DFT results

Crystal; Symmetry; System; Method; Mobility of holes at 300 K by AMSET [cm²/(V s)]; Mobility of holes at 300 K by AMSET along the second-best axis [cm²/(V s)]; Share of polar phonons in the pure crystal's scattering of holes at 300 K [%]; Rate at which polar phonons scatter holes in the pure crystal at 300 K [per ps]; Mobility with 10¹⁹ holes per cm³ at 300 K by AMSET [cm²/(V s)]; Conductivity with 10¹⁹ holes per cm³ at 300 K by AMSET [S/cm]
BaCu₂SnTe₄; Ama2; temperature: 300, bands: hse06, carriers: holes, doping: 19; AMSET without the carriers' screening of phonons (r2SCAN's bands fitted to HSE06's, with spin-orbit coupling); 79; 45; 96; 39.9; 51; 81
Ag₃Au₃Nb₂Te₈; R3m; temperature: 300, bands: hse06, carriers: holes, doping: 19; AMSET without the carriers' screening of phonons (r2SCAN's bands fitted to HSE06's, with spin-orbit coupling); 219; 223; 90; 17.2; 112; 179